Computed values

| crystal | symmetry | case | functional | remark | result |
|---|---|---|---|---|---|
| α-quartz germania | - | complex formed by a substitutional Y impurity at the Ge site and a substitutional F impurity at the O site, charge +1, spin 1/2, about C1 symmetry, nucleus: Ge with 4 O at 1.73 to 1.74 Å, 3.6 Å from the atom with the most spin | PBEsol on HSE06 geometries | - | quadrupole coupling eQVzz/h of ⁷³Ge -9.64 MHz; net spin on the atom (in its Voronoi cell) 0.000 electrons |
| one Pt atom adsorbed on the Ta(110) slab with an applied equibiaxial tensile strain of 3% | - | - | transition-state theory on PBEsol with r²SCAN+rVV10's prefactor | not checked against measurements | rate per path of hopping in the easiest direction (25 °C) 0.90 s⁻¹; rate per path of hopping in the easiest direction (100 °C) 240 s⁻¹; rate per path of hopping in the easiest direction (250 °C) 140000 s⁻¹; rate per path of hopping in the easiest direction (400 °C) 4.6e+06 s⁻¹ |
| amorphous ZrB₂ with one Zr atom replaced by Na | - | mean over sites | PBEsol on r²SCAN geometries | not checked against measurements; a learned potential made the glass; sites were chosen for an easy hop of the host's atom | binding energy to a neighbouring Zr vacancy (positive if they attract) 0.17 eV; barrier to hop into a neighbouring Zr vacancy 0.48 eV; activation energy of the vacancy hop relative to Zr's own (barrier difference less binding) -1.31 eV |
| P replacing Mo at the coincidence heterointerface of the tetragonal polymorph of MoSi₂, (110) face, and the N-terminated (0001) face of WC-prototype TaN | - | one solute atom per 0.71 nm², matched at 4:9 surface cells, rotated by 0.1°, TaN strained by 2.8% and 2.5% | r2SCAN meta-GGA | this method missed its lab check; an idealized interface, with no sites tried inside the TaN; the host has moments that may be an artifact; the fracture surfaces are metastable | Rice-Wang change in the work of separation per solute atom (negative if embrittling) (solute on the MoSi2 fracture surface) -2.42 eV; change in the work of separation per area (solute on the MoSi2 fracture surface) -0.55 J/m² |
| C | Fd-3m | Be on C's site next to Sn on C's site, in its lowest form at each charge | HSE06 hybrid DFT | - | transition level above valence band (+1/0) 0.45 eV; pressure coefficient of the transition level's height above the valence band (+1/0) 3 meV/GPa; pressure coefficient of the transition level's depth below the conduction band (+1/0) 3 meV/GPa |
| reaction Ru(Me-amd)2(CO)2* → Ru(CH3NC(CH3)NCH2)(Me-amd)(CO)2* + H* on Al-terminated RuAl(100) precovered with 2.5 CH3 per nm² | - | 1.61 nm² cell, Me-amd: N,N'-dimethylacetamidinate | harmonic transition-state theory on optB88-vdW//rev-vdW-DF2 | the same calculation in rev-vdW-DF2 missed its lab check on clean surfaces' barriers; the barrier may be far too high, as the path may not begin at the reactant's lowest pose; may be too fast, as any rise to the separated fragments isn't counted | log10 of the forward rate constant in s⁻¹ (200 °C) -2.4; log10 of the forward rate constant in s⁻¹ (300 °C) 0.4; log10 of the forward rate constant in s⁻¹ (400 °C) 2.4 |
| otherwise H-covered 4H-SiC(11-20) | - | reaction SiH2(g) + CH3* → CH2(SiH3)* (insertion in a surface bond) at a surface Si atom, a neighbouring C bears H, 1.07 nm² cell | r²SCAN+rVV10 | its k-points omit Γ, so the gap may be too wide | highest occupied level of the slab (before the step, relative to vacuum) -5.49 eV; lowest unoccupied level of the slab (before the step, relative to vacuum) -1.54 eV |
| the reaction NiCl* → Ni* + Cl* on Si-terminated NiSi2(111) precovered with 15.6 Ni per nm² | - | 1.15 nm² cell | r²SCAN+rVV10//rev-vdW-DF2 | the same calculation in rev-vdW-DF2 missed its lab check on clean surfaces' barriers; the saddle has no imaginary mode on a rigid slab | activation barrier from the adsorbed reactant 0.81 eV; reverse activation barrier from the separately adsorbed products 0.14 eV |
| amorphous TaB₂ with one Ta atom replaced by In | - | mean over sites | RPBE on r²SCAN geometries | not checked against measurements; a learned potential made the glass | substitution energy (against bulk In and bulk Ta) 4.02 eV |
| reaction (CH3)2NNH2* → N(CH3)2* + NH2* on Ir(111) precovered with 1.9 (MeCp) per nm² | - | 1.61 nm² cell | RPBE//rev-vdW-DF2 | - | activation barrier from the adsorbed reactant 0.61 eV |
| PbTiO₃ with the perovskite structure | - | (111) film at -2% biaxial strain, space group P1, pseudocubic axes a ≤ b ≤ c | PBEsol on r²SCAN+rVV10 geometries | not checked against measurements; functionals give different space groups; one mode may be slightly unstable | mean Born effective charge of O along a -3.36 e; mean Born effective charge of O along b -3.34 e; mean Born effective charge of O along c -3.18 e |
| hafnon (hafnium orthosilicate) | - | complex formed by a substitutional Ti impurity at the Hf site and a substitutional B impurity at the Si site, charge 0, spin 1/2, about Cs symmetry, nucleus: O with 1 Ti at 2.03 Å, 1 B at 2.27 Å and 1 Hf at 2.31 Å, with the most spin | HSE06 hybrid DFT | a lower, rearranged state exists | principal ¹⁷O hyperfine value (smallest in size) 87.3 MHz; principal ¹⁷O hyperfine value (middle in size) 92.5 MHz; principal ¹⁷O hyperfine value (largest in size) -309 MHz; core-polarization part of the isotropic ¹⁷O hyperfine coupling 116 MHz |
| β-Ga2O3 | C2/m | W on Ga's site, charge +1, spin 1, on the Ga site with 6 O at a mean 2.00 Å, about C1 symmetry, nucleus: Ga with 4 O at 1.82 to 1.86 Å, 3.41 Å from the atom with the most spin | HSE06 hybrid DFT | - | quadrupole coupling eQVzz/h of ⁶⁹Ga -22.7 MHz; field-gradient asymmetry η 0.88; net spin on the atom (in its Voronoi cell) 0.006 electrons; net s spin on the atom (in its PAW sphere) 0.003 electrons; net p spin on the atom (in its PAW sphere) 0.004 electrons; net d spin on the atom (in its PAW sphere) 0.001 electrons |
| hydroxylated h-La₂O₃(0001) with 10.0 OH/nm² | - | reaction O-Ta(NtBu)(NEt2)2* + H2O → O-Ta(NtBu)(NEt2)(OH)* + HNEt2 (co-reactant's ligand exchange; following O-H* + Ta(NtBu)(NEt2)3 → O-Ta(NtBu)(NEt2)2* + HNEt2; the grafted Ta is bonded to one O and one OH of the surface), 1.20 nm² cell | rev-vdW-DF2//r²SCAN+rVV10 | not checked against measurements | adsorption energy before reaction (negative if bound) -0.75 eV; reaction energy (from the separated reactants to the separated products) -0.39 eV; reaction energy (from the separated reactants to the separated products, at the best site found) -0.59 eV; reaction energy (from the separated reactants to the adsorbed products, before desorption) -0.79 eV; desorption energy of the gaseous product 0.40 eV |
| β-Si₃N₄(0001) (NH₂: 6.0 nm⁻², NH: 6.0 nm⁻²) | - | band of the N-H stretch of hydrogen-bonded NH2 bonded to Si (one mode per cell) at the reacting site before the step N-HfCl(NH2)2* + NH3 → N-Hf(NH2)3* + HCl (earlier: HfCl4 binds at N-H and loses Cl as HCl, then NH3 replaces the grafted group's Cl with NH2, releasing HCl (twice)), 1.5 nm² cell | r²SCAN+rVV10 | not checked against measurements | infrared intensity (per cell, field normal to the surface) 25 km/mol |
| amorphous In-Zn oxide (In:Zn = 1:1) | - | Zn atom (bonded to 6 O; 2.90 Å from the defect) at interstitial H (charge +1; as a hydroxyl; nearest metals Zn at 2.5 Å, Zn at 2.5 Å, Zn at 2.5 Å, In at 2.7 Å and In at 2.8 Å) | HSE06 on r²SCAN geometries | such values missed their lab check; a learned potential made the glass; includes a lasting rearrangement of the glass; the sign means little, as η is near 1 | quadrupole coupling C_Q of ⁶⁷Zn -10.0 MHz |
| bare cubic TaN(100), distorted | - | W atom (bonded to 4 N, and to N of the surface) of intact adsorbed W(NtBu)2(NMe2)2, coverage 0.65 per nm² | r²SCAN on r²SCAN+rVV10 geometries | the thin slab distorts; the surface is metastable, as it has a lower form; at best metastable, as a reacted form is lower; a bond of the surface opens | Bader charge of W (ground state) 2.27 e; Bader charge of W (with the core hole, counting its charge) 1.82 e; adsorbate's gain of Bader electrons with the core hole (which overstates the charge transfer) 1.13 |
| gas-phase ligand exchange Ir(CH2CHCHCH2)Cp + Al(CH3)3 → Ir(CH2CHCHCH2)(CH3) + Al(CH3)2Cp | - | - | ωB97X-D3(BJ) | - | Ir-C distance (new bond in the first product) 2.04 Å; Ir-C Mayer bond order (new bond in the first product) 0.96; Hirshfeld charge on the Ir in the first product 0.18 e; Al-C distance (new bond in the second product) 2.26 Å; Al-C Mayer bond order (new bond in the second product) 1.88; Hirshfeld charge on the Al in the second product 0.50 e |
| CH₃C(CH₃)NC(CH₃)N adsorbed on the mixed aluminum/nickel-terminated (110) face of NiAl already carrying 12.8 aluminum adatoms per square nanometer | - | 0.94 nm² cell | optB88-vdW//rev-vdW-DF2 | the same calculation in rev-vdW-DF2 missed its lab check on clean surfaces | formation energy (against CH4(g), NH3(g) and H2(g)) 3.52 eV; change in adsorption energy from the clean surface (positive if weaker) -0.74 eV |
| gaseous CoH(SiHCl2)Cl2 | - | - | ωB97X-D3(BJ) | a species has a lower, rearranged form | dipole moment 1.67 D |
| rhombohedral LAO | - | complex formed by a La vacancy defect and a substitutional F impurity at the O site, in its lowest form at each charge | HSE06 hybrid DFT | rough, as the host's stress is far from linear; not checked against measurements | relaxation volume (charge -2, Fermi level at the valence band top) -0.4 Å³; relaxation volume (charge -2, Fermi level at the conduction band bottom) 2.5 Å³; slope of the formation energy with tensile biaxial strain in the (001) plane (charge -2, Fermi level at the valence band top) 87 meV/%; slope of the formation energy with tensile strain under uniaxial stress along [100] (charge -2, Fermi level at the valence band top, minimum over orientations) -47 meV/%; slope of the formation energy with tensile strain under uniaxial stress along [100] (charge -2, Fermi level at the valence band top, maximum over orientations) 52 meV/% |
| anatase titania | - | substitutional N impurity at the O site, net spin 0 μB at charge +5 and 1 μB at charge +4 | HISS + one-dimensional multiphonon theory with HSE06 coupling | it has rearranged away from the named sites; one charge is never the lowest (negative U); an unsure charge correction; the host also self-traps holes; such values missed their lab check badly, and real capture can be far faster | direct multiphonon capture cross-section at 300 K (hole capture at charge +4) 1.4e-20 cm² |
| amorphous In-Ga-Zn oxide (In:Ga:Zn = 4:1:1) | - | In atom (with a share of the trapped electrons; neighbours O at 2.20, 2.21, 2.23 and 2.34 Å; nearest metal Ga at 2.82 Å; 4.95 Å from the defect) at an O vacancy holding one H (charge -1; as H on metal; the missing O was bonded to 2 In, 1 Ga and 1 Zn; nearest metals Zn at 2.0 Å, In at 2.2 Å, In at 2.3 Å, Ga at 2.5 Å and Ga at 3.3 Å) | HSE06 ΔSCF on r²SCAN geometries | not checked against measurements; a learned potential made the glass; it may ionize in a larger cell; metals trap two of the electrons, and in HSE06 such forms are almost never as stable as charge +1; without the cell's charged background, about 0.2 eV higher per unit of positive charge | core-level In 3d binding-energy shift (relative to its element's mean in the defect-free film) -0.33 eV |
| cubic gallium(III) arsenide | - | substitutional F impurity at the As site, charge +2, F relaxed off the site | HSE06 (partly with r²SCAN force constants) + T-matrix | not checked against measurements; the defect's scattering is probably a little low; a charged defect's resonance can depend on the cell's size | lowest resonant phonon-scattering frequency (sharp or broad, from the scattering phase shifts) 3.5 THz |